First-principles data

| crystal | space group | method | remark | result |
|---|---|---|---|---|
| monoclinic Ba2Zr3O8 | C2/m, monoclinic | r2SCAN | doubtful | hole effective mass m_h* harmonically averaged over directions 2.861 m_0 |
| Ca6S5 | C2/m | r2SCAN | doubtful | hole effective mass m_h* harmonically averaged over directions 2.159 m_0 |
| tetragonal NaLi2AgI4 | I-42m, tetragonal | SG4 | - | hole effective mass m_h* harmonically averaged over directions 1.024 m_0 |
| trigonal AsSeCl | P3m1, trigonal | rev-vdW-DF2 | - | hole effective mass m_h* harmonically averaged over directions 0.784 m_0; modulus of rigidity (Hill average) 18.35 GPa; Young's modulus E in the Hill approximation 45.86 GPa; elastic tensor component C11 85.72 GPa; elastic tensor component C12 23.29 GPa |
| Ge2Mg2Se3Te | Cm | r2SCAN | - | hole effective mass m_h* harmonically averaged over directions 0.275 m_0; optical transition energy (median) 3.211 eV |
| orthorhombic ordered K0.2Na0.8I | Immm, orthorhombic | PBEsol | - | hole effective mass m_h* harmonically averaged over directions 0.806 m_0; modulus of rigidity (Hill average) 8.22 GPa; Young's modulus E in the Hill approximation 21.00 GPa; polycrystalline Poisson's ratio ν (Hill average) 0.277; polycrystalline longitudinal sound velocity 2.706 km s⁻¹ |
| orthorhombic Ga2AlN2P | Imm2, orthorhombic | r²SCAN+SOC | - | hole effective mass m_h* harmonically averaged over directions 0.436 m_0 |
| triclinic ordered Mg0.5Zn0.5Pb3S4 | P-1, triclinic | PBEsol | - | hole effective mass m_h* harmonically averaged over directions 0.221 m_0 |